When Fe2 O6 Th1 U1 [#26] is calculated with r2SCAN+U, the crystal density is 9.08 g/cc and the E_compound − E_competing phases is 97 meV atom⁻¹.

When Ga2 Li3 [#166] is calculated with DFT (r2SCAN), the crystal density is 3.57 g/cc, the E_compound − E_competing phases is -5 meV atom⁻¹, the cohesive energy of the solid is 2.44 eV atom⁻¹ and the density of states at the Fermi level is 0.18 per eV per atom.

We ran DFT-PBE on Ga1 Li1 Sn1 [#216] and found that its crystal density is 4.79 g/cc, its E_compound − E_competing phases is 30 meV atom⁻¹, its cohesive energy of the solid is 2.68 eV atom⁻¹ and its density of states at the Fermi level is 0.07 per eV per atom.

We ran DFT-PBE on AcGe2 [P6/mmm] and found that its crystal density is 7.73 g/cc, its E_compound − E_competing phases is 36 meV atom⁻¹, its cohesive energy of the solid is 4.32 eV atom⁻¹ and its density of states at the Fermi level is 0.62 per eV per atom.

When Pt2 Si1 Sn1 Y1 [#129] is calculated with DFT (r2SCAN), the crystal density is 10.83 g/cc, the E_compound − E_competing phases is 23 meV atom⁻¹, the cohesive energy of the solid is 5.71 eV atom⁻¹ and the density of states at the Fermi level is 0.50 per eV per atom.

When Ca1 O6 Si2 V1 [#15] is calculated with DFT (r2SCAN), the crystal density is 3.59 g/cc, the E_compound − E_competing phases is 9 meV atom⁻¹ and the cohesive energy of the solid is 6.32 eV atom⁻¹.

When Cu1 Pt1 Zn1 [#107] is calculated with DFT (r2SCAN), the crystal density is 13.53 g/cc, the cohesive energy of the solid is 4.01 eV atom⁻¹ and the density of states at the Fermi level is 0.23 per eV per atom.

We ran r2SCAN+D4 on Ag1 Cd2 I5 Xe2 [#8] and found that its crystal density is 4.42 g/cc.